Calculated properties

DFT-PBEsol predicts that a (001) slab of Ti3Zn2O (thickness t ≈ 8 Å (ordered-cell indices), Cr substitution at the outermost Ti sites) has a density of states within about 0.2 eV of the Fermi level of 0.796 states/eV per atom, a spin polarisation near the Fermi level of 0.03 % and a largest spin moment on one atom of 2.931 μB.
DFT-r2SCAN predicts that a two-dimensional structure of 1T-tantalum(IV) sulfide (layer count 5) has a density of states within about 0.2 eV of the Fermi level of 0.514 states/eV per atom.
DFT-HSE06 gives the (10-10) surface of CrGe (P6/mmm) (14.3 Å film) a density of states within about 0.2 eV of the Fermi level of 0.346 states/eV per atom.
HISS predicts that a sheet of NbS2 (R3m) (2 layers) has a density of states within about 0.2 eV of the Fermi level of 0.496 states/eV per atom.
DFT-PBEsol predicts that a (10-10) slab of AuGa (ca. 10 Å thick, outermost gallium exchanged for silicon) (remark: doubtful) has a density of states within about 0.2 eV of the Fermi level of 0.347 states/eV per atom.
DFT-PBEsol gives the (001) surface plane of FeZn2 (Cmcm) (film 4.2 angstroms in thickness) (remark: doubtful) a density of states within about 0.2 eV of the Fermi level of 0.937 states/eV per atom.
DFT-PBEsol predicts that the (110) surface plane of TiV2Cr (P4/mmm) (film 6.2 angstroms in thickness) has a density of states within about 0.2 eV of the Fermi level of 1.370 states/eV per atom.
DFT-r2SCAN predicts that the (100) surface plane of CaCuSn (P4/nmm) (film 4.4 angstroms in thickness) (remark: doubtful) has a density of states within about 0.2 eV of the Fermi level of 0.540 states/eV per atom.
DFT-PBEsol gives V4Pt (R-3m) a density of states within about 0.2 eV of the Fermi level of 1.013 states/eV per atom.
HISS gives Pt5Sn (C2/m) a density of states within about 0.2 eV of the Fermi level of 0.566 states/eV per atom.
DFT-PBEsol predicts that the (100) surface of SrAu2ZnSn (I-4m2) (4.4 Å film) has a density of states within about 0.2 eV of the Fermi level of 0.675 states/eV per atom.
DFT-r2SCAN predicts that a (100) slab of YIn6 (ca. 10 Å thick, outermost indium exchanged for zinc) has a density of states within about 0.2 eV of the Fermi level of 0.601 states/eV per atom.
HISS predicts that the (100) surface plane of SrCuMnGe2 (I-4m2) (film 4.2 angstroms in thickness) has a density of states within about 0.2 eV of the Fermi level of 0.259 states/eV per atom, a spin polarisation near the Fermi level of 97.43 % and a largest spin moment on one atom of 4.250 μB.
r2SCAN+SOC predicts that the (010) surface plane of TiTaMo4 (Cmmm) (film 14.3 angstroms in thickness) has a density of states within about 0.2 eV of the Fermi level of 1.121 states/eV per atom.
DFT (LDA) gives Sr2TcO4 (I4/mmm) a density of states within about 0.2 eV of the Fermi level of 0.318 states/eV per atom.
DFT-HSE06 predicts that the (110) surface of Zr2Co2Sn (Cmmm) (7.4 Å film) has a density of states within about 0.2 eV of the Fermi level of 0.455 states/eV per atom.
DFT-PBEsol gives the (110) surface plane of MgZrPd2 (Fm-3m) (film 11.4 angstroms in thickness) a density of states within about 0.2 eV of the Fermi level of 0.730 states/eV per atom.
DFT-PBEsol gives La2RuFeSi4 (Amm2) a density of states within about 0.2 eV of the Fermi level of 0.565 states/eV per atom, a shear modulus (Hill average) of 75.21 GPa, a Young's modulus (Hill average) of 186.8 GPa, a Poisson's ratio (Hill average) of 0.242, a longitudinal speed of sound in a polycrystal of 5.938 km/s and a transverse speed of sound in a polycrystal of 3.464 km/s.
DFT-r2SCAN predicts that the (10-10) surface of Sr2MgNiIn6 (P-3m1) (17.9 Å film) (remark: doubtful) has a density of states within about 0.2 eV of the Fermi level of 0.506 states/eV per atom.
DFT-HSE06 predicts that a (101) slab of Mg2HfZn3 (around 12 Å thick, {310} surface in the parent cubic setting, substitutional Li on the outermost Mg sites) has a density of states within about 0.2 eV of the Fermi level of 0.411 states/eV per atom.
DFT-HSE06 predicts that a (101) slab of MgZr2Au3 (~12 Å slab cut parallel to {301} of the tetragonal parent structure, with Ag occupying the outermost Au sites) has a density of states within about 0.2 eV of the Fermi level of 0.592 states/eV per atom.
HISS gives the (100) surface plane of Zr5TiC6 (C2/m) (film 20.8 angstroms in thickness) a density of states within about 0.2 eV of the Fermi level of 0.081 states/eV per atom.
r2SCAN+SOC gives the (10-10) surface plane of SrAgCu2Sb2 (P-3m1) (film 15.2 angstroms in thickness) a density of states within about 0.2 eV of the Fermi level of 0.421 states/eV per atom.
DFT-r2SCAN gives the (100) surface of Ag3Te (I4/mmm) (8.5 Å film) a density of states within about 0.2 eV of the Fermi level of 0.075 states/eV per atom.
optB88-vdW gives the (010) surface of BaMgAuGa2 (Imm2) (11.4 Å film) a density of states within about 0.2 eV of the Fermi level of 0.605 states/eV per atom.
DFT-HSE06 gives the (101) surface plane of Nb5Ir4Pd (P4/mmm) (film 11.2 angstroms in thickness) a density of states within about 0.2 eV of the Fermi level of 0.614 states/eV per atom.
rMS-RPBEl gives MnP-type WP (Pnma) a density of states within about 0.2 eV of the Fermi level of 0.374 states/eV per atom.
DFT-r2SCAN predicts that Pd4AgSn (C2/m) has a density of states within about 0.2 eV of the Fermi level of 0.375 states/eV per atom.
DFT-HSE06 predicts that the (101) surface plane of PdAuAl4 (P4/mmm) (film 6.9 angstroms in thickness) has a density of states within about 0.2 eV of the Fermi level of 0.441 states/eV per atom.
DFT-PBEsol gives the (010) surface plane of Sc3Sb2Te (C2/m) (film 12.3 angstroms in thickness) a density of states within about 0.2 eV of the Fermi level of 0.666 states/eV per atom.
DFT-r2SCAN gives a (010) slab of TaPd6Cu5 (~12 Å slab cut parallel to {110} of the tetragonal parent structure, with Ni occupying the outermost Cu sites) a density of states within about 0.2 eV of the Fermi level of 0.471 states/eV per atom, a spin polarisation near the Fermi level of -37.04 % and a largest spin moment on one atom of 0.947 μB.
DFT-r2SCAN predicts that a (110) film of Au2Al (about 10 Å thick) has a density of states within about 0.2 eV of the Fermi level of 0.248 states/eV per atom.